DFT results

Crystal	Space group	Case	Functional	Remark	Highest-frequency Γ mode without LO–TO splitting [cm-1]
In2AlN3	No. 119	+1.2% [001] uniaxial strain	DFT (PBEsol)	without LO-TO splitting	648
YNiSb	F-43m	+1.2% biaxial strain in the (001) plane	DFT (PBEsol)	without LO-TO splitting	202
LiGa2	Fm-3m	-	DFT (PBE)	without LO-TO splitting	396
Heusler NbNi2Ga	No. 225	-	DFT (PBEsol)	without LO-TO splitting	200